First-principles data

compound; symmetry; theory; remark; heat of formation [eV atom⁻¹]
Ga2Al2N3P; Cm, monoclinic; PET-OMAD-S (machine-learned potential); -; -0.7
CdNbF6; Fm-3m, cubic; PBEsol; -; -2.6
RbLi3S2; C2/m; PBEsol; -; -1.3
YTiCu6; Pmm2; r2SCAN+SOC; doubtful: it includes the strain energy of another functional's geometry; -0.1
Ga8N3As4Sb; P3m1, trigonal; TM; doubtful: it includes the strain energy of another functional's geometry; 0.0
TaNb2Co2Al7; Cm, monoclinic; r²SCAN; -; -0.2
V2Se3; R-3c, rhombohedral; r²SCAN; "not the ground state; doubtful"; -0.8
Fe3Ni2; P4/mmm, tetragonal; r²SCAN; -; -0.1